Calculated properties

Calculations on vacancy-ordered double perovskite TiCs$_{2}$Cl$_{6}$ with r²SCAN+rVV10 yield a band gap pressure coefficient of -28.8 meV/GPa, a calculated hydrostatic deformation potential of the gap (dE_g/dlnV) of 0.46 eV, a calculated direct band gap deformation potential ∂E$_{g}$,dir/∂ln V of 0.41 eV and a K of 16.0 GPa.
Calculations on rhombohedral barium platinum fluoride BaPtF (space group R$\bar{3}$m, No. 166) with DFT (r2SCAN) yield a band gap pressure coefficient of 21.0 meV/GPa, a calculated hydrostatic deformation potential of the gap (dE_g/dlnV) of -1.57 eV, a calculated direct band gap deformation potential ∂E$_{g}$,dir/∂ln V of -1.42 eV and a K of 74.5 GPa.
Calculations on YSe2 (space group Immm) with r²SCAN+rVV10 yield a band gap pressure coefficient of -92.8 meV/GPa, a calculated hydrostatic deformation potential of the gap (dE_g/dlnV) of 5.15 eV, a calculated direct band gap deformation potential ∂E$_{g}$,dir/∂ln V of 5.25 eV and a K of 55.5 GPa.
With DFT (r2SCAN), we obtain for monoclinic ScNaP$_{2}$O$_{7}$ (space group P2$_{1}$/c, No. 14) a band gap pressure coefficient of 69.1 meV/GPa, a calculated hydrostatic deformation potential of the gap (dE_g/dlnV) of -4.16 eV, a calculated direct band gap deformation potential ∂E$_{g}$,dir/∂ln V of -4.01 eV and a K of 60.2 GPa.
With r²SCAN+U, we obtain for monoclinic CoSrP$_{2}$O$_{7}$ (space group P2$_{1}$/c, No. 14) a band gap pressure coefficient of -11.4 meV/GPa, a calculated hydrostatic deformation potential of the gap (dE_g/dlnV) of 0.80 eV, a calculated direct band gap deformation potential ∂E$_{g}$,dir/∂ln V of 0.80 eV, a logarithmic derivative of the magnetic moment with respect to volume of 0.00 and a K of 70.3 GPa.
Calculations on SrCaS6 (space group C2) with DFT (r2SCAN) yield a band gap pressure coefficient of -46.6 meV/GPa, a calculated hydrostatic deformation potential of the gap (dE_g/dlnV) of 1.67 eV, a calculated direct band gap deformation potential ∂E$_{g}$,dir/∂ln V of 1.67 eV and a K of 35.8 GPa.
With DFT (r2SCAN), we obtain for orthorhombic WSb$_{2}$O$_{6}$ (space group Aea2, No. 41) a band gap pressure coefficient of -154 meV/GPa, a calculated hydrostatic deformation potential of the gap (dE_g/dlnV) of 6.55 eV, a calculated direct band gap deformation potential ∂E$_{g}$,dir/∂ln V of 6.49 eV and a K of 42.4 GPa.
Calculations on hexagonal Ca$_{5}$P$_{3}$F (space group P6$_{3}$/mcm, No. 193) with DFT (r2SCAN) yield a band gap pressure coefficient of -31.5 meV/GPa, a calculated hydrostatic deformation potential of the gap (dE_g/dlnV) of 1.77 eV, a calculated direct band gap deformation potential ∂E$_{g}$,dir/∂ln V of 1.64 eV and a K of 56.1 GPa.
With r²SCAN+rVV10, we obtain for monoclinic C$_{16}$H$_{10}$N$_{4}$ (space group C2, No. 5) a band gap pressure coefficient of -127 meV/GPa, a calculated hydrostatic deformation potential of the gap (dE_g/dlnV) of 1.80 eV, a calculated direct band gap deformation potential ∂E$_{g}$,dir/∂ln V of 1.80 eV and a K of 14.2 GPa.
With DFT (r2SCAN), we obtain for tetragonal CdBeSi$_{2}$P$_{4}$ (space group I$\bar{4}$, No. 82) a band gap pressure coefficient of -20.5 meV/GPa, a calculated hydrostatic deformation potential of the gap (dE_g/dlnV) of 1.85 eV, a calculated direct band gap deformation potential ∂E$_{g}$,dir/∂ln V of 1.60 eV and a K of 90.1 GPa.
Calculations on orthorhombic VCa$_{2}$O$_{4}$Cl (space group Pbcm, No. 57) with DFT (r2SCAN) yield a band gap pressure coefficient of 3.5 meV/GPa, a calculated hydrostatic deformation potential of the gap (dE_g/dlnV) of -0.22 eV, a calculated direct band gap deformation potential ∂E$_{g}$,dir/∂ln V of 0.05 eV and a K of 62.8 GPa.
With r²SCAN+rVV10, we obtain for triclinic C$_{6}$H$_{7}$N$_{2}$NaO$_{6}$ (space group P$\bar{1}$, No. 2) a band gap pressure coefficient of -5.0 meV/GPa, a calculated hydrostatic deformation potential of the gap (dE_g/dlnV) of 0.11 eV, a calculated direct band gap deformation potential ∂E$_{g}$,dir/∂ln V of 0.11 eV and a K of 21.6 GPa.
With DFT (r2SCAN), we obtain for monoclinic RuAsTe (space group P2$_{1}$/c, No. 14) a band gap pressure coefficient of 7.0 meV/GPa, a calculated hydrostatic deformation potential of the gap (dE_g/dlnV) of -0.90 eV, a calculated direct band gap deformation potential ∂E$_{g}$,dir/∂ln V of -0.80 eV and a K of 130 GPa.
With r²SCAN+rVV10, we obtain for tetragonal Ba$_{5}$OS$_{4}$ (space group I4, No. 79) a band gap pressure coefficient of -27.9 meV/GPa, a calculated hydrostatic deformation potential of the gap (dE_g/dlnV) of 1.27 eV, a calculated direct band gap deformation potential ∂E$_{g}$,dir/∂ln V of 1.45 eV and a K of 45.4 GPa.
With DFT (r2SCAN), we obtain for tetragonal zirconium platinum aluminum antimonide Zr$_{2}$Pt$_{2}$AlSb (space group I$\bar{4}$2d, No. 122) a band gap pressure coefficient of 12.3 meV/GPa, a calculated hydrostatic deformation potential of the gap (dE_g/dlnV) of -1.78 eV, a calculated direct band gap deformation potential ∂E$_{g}$,dir/∂ln V of -1.78 eV and a K of 144 GPa.
With DFT (r2SCAN), we obtain for tetragonal ordered Ba$_{0.375}$Sr$_{0.625}$TiO$_{3}$ (space group P4/mmm, No. 123) a band gap pressure coefficient of 12.6 meV/GPa, a calculated hydrostatic deformation potential of the gap (dE_g/dlnV) of -2.35 eV and a K of 186 GPa.